First-principles data

1. Ba3 O6 U1 in P2₁/c: DFT (r2SCAN) density ρ 6.68 g/cm³, energy above the lowest-energy combination of other phases -40 meV atom⁻¹, cohesive energy (E_coh) 6.15 eV/atom
2. CsCl-type ScAl: DFT (r2SCAN) density ρ 3.12 g/cm³, energy above the lowest-energy combination of other phases 7 meV atom⁻¹, total DOS at the Fermi energy 0.36 per eV per atom
3. H3 Li5 O4 in Ama2: DFT (r2SCAN) density ρ 1.80 g/cm³, energy above the lowest-energy combination of other phases 32 meV atom⁻¹, cohesive energy (E_coh) 3.88 eV/atom
4. Hg1 Se3 Si1 in C222₁: DFT (r2SCAN) density ρ 5.58 g/cm³, energy above the lowest-energy combination of other phases 17 meV atom⁻¹, cohesive energy (E_coh) 2.95 eV/atom
5. MgRh6Ir in Fm-3m: DFT-PBEsol density ρ 12.63 g/cm³, total DOS at the Fermi energy 0.97 per eV per atom
6. AlB2-type chromium diboride: DFT (r2SCAN) density ρ 5.21 g/cm³, energy above the lowest-energy combination of other phases -12 meV atom⁻¹, cohesive energy (E_coh) 5.64 eV/atom, total DOS at the Fermi energy 0.37 per eV per atom [experimental value: density 5.22 g/cm³ (pycnometry)]
7. C2 Ce1 Th1 in R3̄m: DFT (r2SCAN) density ρ 8.93 g/cm³, energy above the lowest-energy combination of other phases 73 meV atom⁻¹, cohesive energy (E_coh) 6.58 eV/atom, total DOS at the Fermi energy 0.53 per eV per atom
8. Bi3 I3 S1 in P2₁/m: r2SCAN+rVV10 density ρ 6.38 g/cm³, energy above the lowest-energy combination of other phases 35 meV atom⁻¹, cohesive energy (E_coh) 2.53 eV/atom
9. Be1 Mg1 S2 in I4̄2d: DFT (r2SCAN) density ρ 2.23 g/cm³, energy above the lowest-energy combination of other phases 63 meV atom⁻¹, cohesive energy (E_coh) 4.24 eV/atom
10. Bi2 F4 Te1 in R3m: rev-vdW-DF2 density ρ 7.91 g/cm³, energy above the lowest-energy combination of other phases 102 meV atom⁻¹
11. S2 Sc1 Y1 in P6₃/mmc: DFT (r2SCAN) density ρ 4.21 g/cm³, energy above the lowest-energy combination of other phases 21 meV atom⁻¹, total DOS at the Fermi energy 0.43 per eV per atom
12. Cs2HfP2 in Ibam: r2SCAN+rVV10 density ρ 4.59 g/cm³, energy above the lowest-energy combination of other phases -18 meV atom⁻¹, cohesive energy (E_coh) 3.94 eV/atom
13. zinc telluride in P4₂/mnm: r2SCAN+rVV10 density ρ 5.42 g/cm³, energy above the lowest-energy combination of other phases 67 meV atom⁻¹, cohesive energy (E_coh) 2.56 eV/atom [experimental value: ZnTe (F-43m): cohesive energy 2.25 eV per atom (298 K); ZnTe (cubic, F-43m): density 5.636 g/cm³ (single crystal, 298 K)]
14. Re2C in P63/mmc: DFT (r2SCAN) density ρ 18.32 g/cm³, cohesive energy (E_coh) 7.31 eV/atom, total DOS at the Fermi energy 0.34 per eV per atom
15. Cl1 F2 P1 in P2₁/m: DFT (r2SCAN) density ρ 1.97 g/cm³, energy above the lowest-energy combination of other phases 37 meV atom⁻¹, cohesive energy (E_coh) 3.52 eV/atom
16. Ruddlesden–Popper Ba₃Sn₂O₇: DFT (r2SCAN) density ρ 6.82 g/cm³, energy above the lowest-energy combination of other phases -1 meV atom⁻¹, cohesive energy (E_coh) 5.26 eV/atom